At the RPBE level, orthorhombic ordered Si0.5Sn0.5 (Pmma, orthorhombic) (under biaxial strain of -1.5% in the (001) plane) shows a calculated bandgap energy of 0.00 eV.
At the HSE06@PBE level, RuO4 (C2/c) (+0.8% uniaxial strain along [001]) shows a calculated bandgap energy of 3.71 eV.